Simulation summary

Q: What does HSE06 ΔSCF on HSE06+D3(BJ) geometries give for an O atom (bonded to 1 H at 0.96 Å and 2 Hf at 2.10 to 2.16 Å; bonded to the added H; 1.1 Å into the amorphous HfO2 from the interface) at Cl on S's site with added H (charge 0; spin moment 2 μB; 0.5 Å into the monolayer MoS2 from the interface) in a stack of HfO2 (amorphous) on MoS2 (monolayer) (remark: atoms' shifts narrowly missed their lab check; one small model of the interface; the mean of any spin-split line)?
A: The core-level O 1s binding-energy shift (relative to the same atom without the defect) is 2.72 eV.

Task: estimate the LAK ΔSCF on r²SCAN geometries result for an O atom (bonded to 2 Hf at 2.15 to 2.17 Å and 3 Ti at 2.15 to 2.42 Å; 3.1 Å from the defect's centre; 1.4 Å outside the electrode's outer plane) at interstitial N (1.4 Å outside the electrode's outer plane) in a stack of metal-insulator-metal stack of monoclinic (001) HfO2 with (111) TiN electrodes (remark: atoms' shifts narrowly missed their lab check; one small model of the interface; the shift's zero is unsure by a few tenths of an eV).
Answer: core-level O 1s binding-energy shift (relative to the mean line 3 to 5.5 Å from the metal in the monoclinic HfO2(001) without the defect) 0.31 eV

Q: What does HSE06 ΔSCF on r²SCAN+rVV10 geometries give for an O atom (bonded to C, and to Hf of the surface) of intact adsorbed HCOOH on chlorinated monoclinic HfO2(-111), with 2.3 terminal Cl and 6.9 bridging Cl per nm² (coverage 0.76 per nm²) (remark: not checked against measurements)?
A: The core-level O 1s binding-energy shift (relative to O bonded to C in gaseous HCOOH) is 0.08 eV.

Task: estimate the LAK ΔSCF on r²SCAN geometries result for an O atom (neighbours Ga at 1.84 Å (which has 5 O), In at 2.09 Å (4 O), In at 2.17 Å (5 O); 2.44 Å from the defect) at an O vacancy holding two H (charge 0; as two H on metals; the missing O was bonded to 2 In and 1 Ga; nearest metals Ga at 1.9 Å, In at 2.0 Å, In at 2.1 Å, In at 3.4 Å and In at 3.8 Å) in amorphous In-Ga oxide (In:Ga = 2:1) (remark: not checked against measurements; a learned potential made the glass; the structure isn't a minimum in HSE06; includes a lasting rearrangement of the glass).
Answer: core-level O 1s binding-energy shift (relative to its element's mean in the defect-free film) -0.20 eV

Task: estimate the LAK ΔSCF on r²SCAN geometries result for an O atom (bonded to 3 Hf at 2.03 to 2.16 Å; 0.5 Å from the defect's centre; 3.7 Å into the monoclinic HfO2(010) from the electrode's outer plane) at an O vacancy (4.1 Å into the monoclinic HfO2(010) from the electrode's outer plane) in a stack of Pt(111)/monoclinic HfO2(010)/Pt(111) stack (remark: atoms' shifts narrowly missed their lab check; one small model of the interface; atoms move off their sites; the defect has rebonded away from its first site; the shift's zero is unsure by a few tenths of an eV).
Answer: core-level O 1s binding-energy shift (relative to the mean line 3 to 5.5 Å from the metal in the monoclinic HfO2(010) without the defect) 0.10 eV

Task: estimate the HSE06 ΔSCF result for an O atom (bonded to 3 In at 2.06 to 2.28 Å; 3.4 Å from the defect's centre; 5.4 Å into the amorphous In2O3 from the interface) at Al on In's site with added H (charge +1; 3.5 Å into the amorphous In2O3 from the interface) in a stack of amorphous HfO2 film on amorphous In2O3 (remark: atoms' shifts narrowly missed their lab check; one small model of the interface; includes a wider rearrangement of the stack).
Answer: core-level O 1s binding-energy shift (relative to the same atom without the defect) 0.33 eV

Task: estimate the PBEsol ΔSCF on HSE06 geometries result for an O atom (bonded to 3 Ga at 1.87 to 1.92 Å; 3.0 Å from the defect's centre; 4.6 Å into the amorphous InGaZnO4 from the other interface) at an O vacancy (charge +2; 6.5 Å into the amorphous InGaZnO4 from the interface) in a stack of amorphous HfO2 film on amorphous InGaZnO4 (remark: atoms' shifts narrowly missed their lab check; one small model of the interface).
Answer: core-level O 1s binding-energy shift (relative to the same atom without the defect) 0.19 eV, initial-state part of the O 1s shift (relative to the same atom without the defect) 0.19 eV and final-state (screening) part of the O 1s shift (relative to the same atom without the defect) 0.00 eV

Q: What does r²SCAN ΔSCF on r²SCAN+rVV10 geometries give for an O atom (in a molecule with no bond to the surface; bonded to C; one of 2 alike) of intact adsorbed RuCpEt(CO)2 on α-cristobalite SiO2(101) with 4.9 Q³ silanols/nm² (coverage 0.61 per nm²) (remark: not checked against measurements)?
A: The core-level O 1s binding-energy shift (relative to O bonded to C in gaseous RuCpEt(CO)2) is 0.28 eV, the initial-state part of the O 1s shift (relative to O bonded to C in gaseous RuCpEt(CO)2) is 0.88 eV and the final-state (screening) part of the O 1s shift (relative to O bonded to C in gaseous RuCpEt(CO)2) is -0.60 eV.

Q: What does PBEsol ΔSCF on HSE06 geometries give for an O atom (bonded to 1 H at 0.99 Å, 1 Si at 1.69 Å and 1 Zn at 2.05 Å; bonded to the added H; 0.2 Å into the amorphous InGaZnO4 from the interface) at an O vacancy with added H and F (charge +2; 0.3 Å into the amorphous InGaZnO4 from the interface) in a stack of amorphous SiO2 film on amorphous InGaZnO4 (remark: atoms' shifts narrowly missed their lab check; one small model of the interface; includes a wider rearrangement of the stack)?
A: The core-level O 1s binding-energy shift (relative to the mean line inside the amorphous InGaZnO4 without the defect) is 3.24 eV, the initial-state part of the O 1s shift (relative to the mean line inside the amorphous InGaZnO4 without the defect) is 1.77 eV and the final-state (screening) part of the O 1s shift (relative to the mean line inside the amorphous InGaZnO4 without the defect) is 1.47 eV.

Q: What does LAK ΔSCF on r²SCAN geometries give for an O atom (neighbours Ga at 1.84 Å (which has 4 O), Ga at 1.92 Å (4 O), Ga at 1.93 Å (4 O); 2.0 Å from the defect) at an O vacancy holding one H (charge +1; as H on metal; the missing O was bonded to 3 Ga; nearest metals Ga at 1.9 Å, Ga at 2.0 Å, Ga at 2.3 Å, Ga at 3.4 Å and Ga at 3.4 Å) in amorphous Ga-Zn mixed oxide with a molar Ga-to-Zn ratio of 5:1 (remark: not checked against measurements; a learned potential made the glass; without the cell's charged background, about 0.2 eV higher per unit of positive charge)?
A: The core-level O 1s binding-energy shift (relative to its element's mean in the defect-free film) is 0.56 eV.

Task: estimate the r²SCAN ΔSCF on r²SCAN+rVV10 geometries result for a surface O atom (bonded to H and 2 La, and to Zr of the adsorbate; donating an H bond to O; 0.1 Å above the adsorbate-free surface's top heavy atom) beside the adsorbed product of the step O-H* + Zr(NEtMe)4 → O-Zr(NEtMe)3* + HNEtMe on hydroxylated hexagonal La2O3(0001), with 10.0 OH per nm² (coverage 0.83 per nm²) (remark: its lab check passed, but had no case like this; one of several forms of this termination; the surface is metastable, as it has a lower form; the substrate's O line converged slowly; the product may have lower forms; a little less sure, as it converged slowly).
Answer: core-level O 1s binding-energy shift (relative to the substrate's own line) 2.56 eV and final-state (screening) part of the O 1s shift (relative to the substrate's own line) 1.16 eV

Task: estimate the HSE06 ΔSCF on r²SCAN geometries result for an O atom (neighbours Ga at 1.86 Å (which has 4 O), Ga at 1.90 Å (4 O), Ga at 1.92 Å (4 O); 3.82 Å from the defect) at an O vacancy (charge +2; the missing O was bonded to 1 In and 2 Ga; nearest metals In at 1.9 Å, Ga at 2.0 Å, Ga at 2.6 Å, Ga at 2.7 Å and In at 3.3 Å) in amorphous In-Ga mixed oxide with a molar In-to-Ga ratio of 1:5 (remark: not checked against measurements; a learned potential made the glass; includes a lasting rearrangement of the glass; without the cell's charged background, about 0.2 eV higher per unit of positive charge).
Answer: core-level O 1s binding-energy shift (relative to its element's mean in the defect-free film) 0.94 eV

Task: estimate the HSE06 ΔSCF on r²SCAN geometries result for In on Ga's site next to interstitial O in β-Ga2O3 [C2/m] (charge -2, on the O site with 3 Ga at 1.84 to 1.94 Å and the Ga site with 6 O at 1.94 to 2.07 Å, atom: O with 2 Ga at 1.93 to 1.95 Å, 1 In at 2.16 Å and 2 O at 2.40 to 2.46 Å, part of the defect) (remark: such values missed their lab check).
Answer: core-level O 1s binding-energy shift (relative to the mean over O's sites in the perfect crystal) -2.44 eV

Q: What does HSE06 ΔSCF give for an O atom (bonded to 1 Al at 1.86 Å and 2 Zr at 2.09 to 2.14 Å; 2.3 Å from the defect's centre; 0.1 Å into the amorphous ZrO2 from the interface) at an O vacancy (charge +2; 1.8 Å into the amorphous ZrO2 from the interface) in a stack of amorphous ZrO2 film on amorphous Al2O3 (remark: atoms' shifts narrowly missed their lab check; one small model of the interface; includes a wider rearrangement of the stack)?
A: The core-level O 1s binding-energy shift (relative to the same atom without the defect) is 0.84 eV.

Task: estimate the r²SCAN ΔSCF result for an O atom (neighbours Zn at 1.92 Å (which has 4 O), Zn at 1.92 Å (3 O), Zn at 1.99 Å (4 O), Zn at 2.08 Å (4 O)) in amorphous Ga-Zn oxide (Ga:Zn = 1:5) (defect-free, quenched sample 5) (remark: not checked against measurements; a learned potential made the glass).
Answer: core-level O 1s binding-energy shift (relative to its element's mean in the defect-free film) -0.47 eV

Q: What does PBEsol ΔSCF on r²SCAN geometries give for a Hf substitutional on Y next to an O vacancy defect in cubic Y2O3 [Ia-3] (charge +1, on the Y site with 6 O at 2.25 to 2.33 Å, atom: O with 1 Hf at 2.09 Å and 3 Y at 2.30 to 2.37 Å, 2.1 Å from the defect) (remark: such values missed their lab check)?
A: The core-level O 1s binding-energy shift (relative to the perfect crystal) is 0.53 eV.

Task: estimate the r²SCAN ΔSCF on HSE06 geometries result for an O atom (bonded to 1 Si at 1.60 Å and 1 Hf at 2.04 Å with an angle of 124°; 2.7 Å from the defect's centre; 0.5 Å into the amorphous SiO2 from the SiO2/HfO2 interface nearest the channel's upper face) at interstitial O (charge -2; 3.1 Å into the amorphous SiO2 from the SiO2/HfO2 interface nearest the channel's upper face) in a stack of HfO2/SiO2/Si(001) (remark: atoms' shifts narrowly missed their lab check; one small model of the interface; includes a wider rearrangement of the stack; atoms move off their sites).
Answer: core-level O 1s binding-energy shift (relative to the mean line inside the amorphous SiO2 on the channel's upper face without the defect) -2.00 eV

Q: What does r²SCAN ΔSCF give for an O atom (of a hydroxyl; neighbours Zn at 2.07 Å (which has 4 O), In at 2.17 Å (5 O), Zn at 2.21 Å (4 O); H at 0.974 Å; 0.97 Å from the defect) at an O vacancy holding two H (charge +2; as one H on metal and a hydroxyl; the missing O was bonded to 2 In and 2 Zn; nearest metals In at 2.1 Å, Zn at 2.1 Å, Zn at 2.4 Å, In at 2.8 Å and Zn at 3.0 Å) in amorphous In-Zn oxide (In:Zn = 1:2) (remark: a learned potential made the glass; without the cell's charged background, about 0.2 eV higher per unit of positive charge)?
A: The core-level O 1s binding-energy shift (relative to its element's mean in the defect-free film) is 1.81 eV.

Q: What does HSE06 ΔSCF on r²SCAN geometries give for an O atom (neighbours Zn at 1.92 Å (which has 3 O), Zn at 1.94 Å (4 O), In at 2.13 Å (6 O); 3.17 Å from the defect) at interstitial H (charge -1; as H on metal; nearest metals Zn at 1.7 Å, Zn at 1.7 Å, Zn at 1.7 Å, Zn at 3.3 Å and Zn at 3.4 Å) in amorphous In-Zn mixed oxide with a molar In-to-Zn ratio of 1:5 (remark: not checked against measurements; a learned potential made the glass; usually not the lowest form at this charge; without the cell's charged background, about 0.2 eV higher per unit of positive charge)?
A: The core-level O 1s binding-energy shift (relative to its element's mean in the defect-free film) is -0.67 eV.

Q: What does LAK ΔSCF on r²SCAN geometries give for an O atom (neighbours Ga at 1.98 Å (which has 4 O), Ga at 2.08 Å (5 O), In at 2.24 Å (5 O), In at 2.29 Å (5 O); 2.19 Å from the defect) at an O vacancy (charge +2; the missing O was bonded to 2 In and 1 Ga; nearest metals In at 2.3 Å, Ga at 2.3 Å, In at 2.4 Å, Ga at 3.2 Å and In at 3.4 Å) in amorphous In-Ga mixed oxide with a molar In-to-Ga ratio of 3:1 (remark: not checked against measurements; a learned potential made the glass; includes a lasting rearrangement of the glass; without the cell's charged background, about 0.2 eV higher per unit of positive charge)?
A: The core-level O 1s binding-energy shift (relative to its element's mean in the defect-free film) is 0.60 eV.

Q: What does HSE06 ΔSCF on r²SCAN+rVV10 geometries give for an O atom (in C5H7O2, which has no bond to the surface; bonded to C; accepting 2 H bonds from O; one of 2 alike) of reacted acetylacetone (enol) (split into C5H7O2 (with no bond to the surface) and H (on O)) on MgO(111) after surface hydroxylation, with 13.1 OH/nm² in bridging positions (coverage 1.09 per nm²) (remark: not checked against measurements; other products may be lower)?
A: The core-level O 1s binding-energy shift (relative to O bonded to C in gaseous Hacac) is -2.83 eV.

Q: What does HSE06 ΔSCF on r²SCAN geometries give for the O atom (of those within 4 Å) whose 1s level changes most at an O vacancy holding one H (charge +1) in low-density a-InGaZnO4 (ρ = 4.75 g/cm³) (remark: not checked against measurements; a learned potential made the glass; without the cell's charged background, about 0.2 eV higher per unit of positive charge; some sites include a lasting rearrangement of the glass)?
A: The core-level O 1s binding-energy shift (relative to its element's mean in the defect-free film, mean over 24 sites) is 0.29 eV, the core-level O 1s binding-energy shift (relative to its element's mean in the defect-free film, lowest of 24 sites) is -0.31 eV and the core-level O 1s binding-energy shift (relative to its element's mean in the defect-free film, highest of 24 sites) is 0.87 eV.

Q: What does HSE06 ΔSCF on r²SCAN geometries give for an O atom (of a hydroxyl; neighbours In at 2.19 Å (which has 5 O), In at 2.22 Å (6 O), In at 2.44 Å (6 O); H at 0.984 Å; 0.98 Å from the defect) at interstitial H (charge -1; as a hydroxyl; nearest metals In at 2.5 Å, In at 2.6 Å, In at 2.6 Å, In at 2.8 Å and In at 2.9 Å) in amorphous In-Zn oxide (In:Zn = 5:1) (remark: a learned potential made the glass; it may ionize in a larger cell; metals trap two of the electrons, and in HSE06 such forms are almost never as stable as charge +1; without the cell's charged background, about 0.2 eV higher per unit of positive charge)?
A: The core-level O 1s binding-energy shift (relative to its element's mean in the defect-free film) is 1.13 eV.

Task: estimate the r²SCAN ΔSCF result for an oxygen–zirconium divacancy in ZrSiO4 [I41/amd] (charge 0, atom: O with 1 O at 1.49 Å, 1 Si at 1.71 Å and 1 Zr at 2.41 Å, 2.2 Å from the defect) (remark: such values missed their lab check).
Answer: core-level O 1s binding-energy shift (relative to the perfect crystal) 2.25 eV, initial-state part of the O 1s shift (relative to the perfect crystal) 2.42 eV and final-state (screening) part of the O 1s shift (relative to the perfect crystal) -0.17 eV

Q: What does HSE06 ΔSCF give for an O atom (bonded to 3 Hf at 2.05 to 2.12 Å; 5.5 Å into the amorphous HfO2 from the interface) in a stack of amorphous HfO2 film on amorphous InGa3Zn2O8 (remark: atoms' shifts narrowly missed their lab check; one small model of the interface)?
A: The core-level O 1s binding-energy shift (relative to the mean line inside the amorphous HfO2) is -0.11 eV.

Task: estimate the HSE06 ΔSCF on r²SCAN geometries result for an O atom (neighbours Ga at 1.89 Å (which has 4 O), Ga at 1.95 Å (5 O), Zn at 2.08 Å (4 O), Ga at 2.09 Å (4 O); 3.67 Å from the defect) at an O vacancy holding two H (charge 0; as two H on metals; the missing O was bonded to 2 Ga and 2 Zn; nearest metals Zn at 1.7 Å, Ga at 2.0 Å, Ga at 2.2 Å, Zn at 2.4 Å and Zn at 3.5 Å) in amorphous Ga-Zn mixed oxide with a molar Ga-to-Zn ratio of 2:1 (remark: not checked against measurements; a learned potential made the glass).
Answer: core-level O 1s binding-energy shift (relative to its element's mean in the defect-free film) 0.28 eV

Task: estimate the r²SCAN ΔSCF result for an O atom (bonded to 2 Zr at 2.13 to 2.31 Å and 2 Hf at 2.17 to 2.30 Å; 3.5 Å from the defect's centre; 4.1 Å into the orthorhombic Hf0.5Zr0.5O2 from the electrode's outer plane that the polarization points away from) at interstitial H (1.5 Å into the orthorhombic Hf0.5Zr0.5O2 from the electrode's outer plane that the polarization points away from) in a stack of orthorhombic Hf0.5Zr0.5O2 capacitor with W(001) electrodes (remark: atoms' shifts narrowly missed their lab check; one small model of the interface).
Answer: core-level O 1s binding-energy shift (relative to the same atom without the defect) 0.02 eV

Task: estimate the r²SCAN ΔSCF result for a F substitutional on O next to a Zr substitutional on Sc in cubic Sc2O3 [Ia-3] (charge 0, on the Sc site with 6 O at 2.08 to 2.16 Å, atom: O with 3 Sc at 2.13 to 2.17 Å, 1 Zr at 2.15 Å and 1 F at 2.76 Å, 2.2 Å from the defect) (remark: such values missed their lab check).
Answer: core-level O 1s binding-energy shift (relative to the perfect crystal) 0.34 eV, initial-state part of the O 1s shift (relative to the perfect crystal) 0.37 eV and final-state (screening) part of the O 1s shift (relative to the perfect crystal) -0.03 eV

Q: What does HSE06 ΔSCF on r²SCAN geometries give for an O atom (of a hydroxyl; neighbours Zn at 2.11 Å (which has 4 O), In at 2.35 Å (6 O), In at 2.44 Å (6 O); H at 0.972 Å; 0.97 Å from the defect) at interstitial H (charge +1; as a hydroxyl; nearest metals Zn at 2.4 Å, In at 2.8 Å, In at 2.8 Å, In at 2.9 Å and In at 3.2 Å) in amorphous In-Zn mixed oxide with a molar In-to-Zn ratio of 2:1 (remark: a learned potential made the glass; without the cell's charged background, about 0.2 eV higher per unit of positive charge)?
A: The core-level O 1s binding-energy shift (relative to its element's mean in the defect-free film) is 1.91 eV.

Task: estimate the LAK ΔSCF on r²SCAN geometries result for an O atom (of a hydroxyl; neighbours In at 2.08 Å (which has 5 O), Ga at 2.13 Å (5 O), In at 2.36 Å (6 O); H at 0.965 Å; 0.97 Å from the defect) at interstitial H (charge -1; as a hydroxyl; nearest metals Ga at 2.5 Å, Ga at 2.7 Å, In at 2.7 Å, In at 2.7 Å and Zn at 2.8 Å) in a-In–Ga–Zn–O with cation ratio In:Ga:Zn = 1:4:1 (remark: a learned potential made the glass; metals trap two of the electrons, and in HSE06 such forms are almost never as stable as charge +1; includes a lasting rearrangement of the glass; without the cell's charged background, about 0.2 eV higher per unit of positive charge).
Answer: core-level O 1s binding-energy shift (relative to its element's mean in the defect-free film) 1.37 eV

Task: estimate the r²SCAN ΔSCF on r²SCAN+rVV10 geometries result for an O atom (bonded to 2 H, and to Si of the surface) of intact adsorbed H2O on bare Si0.5Ge0.5(100), with buckled dimers (p(2×2)) (coverage 0.82 per nm²) (remark: not checked against measurements; one random arrangement of the alloy).
Answer: core-level O 1s binding-energy shift (relative to O bonded to 2 H in gaseous H2O) 0.00 eV, initial-state part of the O 1s shift (relative to O bonded to 2 H in gaseous H2O) 3.67 eV and final-state (screening) part of the O 1s shift (relative to O bonded to 2 H in gaseous H2O) -3.67 eV

Q: What does LAK ΔSCF on r²SCAN geometries give for an O atom (of a hydroxyl; neighbours In at 2.16 Å (which has 6 O), In at 2.23 Å (5 O), In at 2.51 Å (6 O); H at 0.988 Å; 0.99 Å from the defect) at interstitial H (charge +1; as a hydroxyl; nearest metals Ga at 2.6 Å, In at 2.6 Å, In at 2.8 Å, In at 3.0 Å and In at 3.3 Å) in a-In–Ga–Zn–O with cation ratio In:Ga:Zn = 4:1:1 (remark: a learned potential made the glass; the structure isn't a minimum in HSE06; includes a lasting rearrangement of the glass; without the cell's charged background, about 0.2 eV higher per unit of positive charge)?
A: The core-level O 1s binding-energy shift (relative to its element's mean in the defect-free film) is 1.47 eV.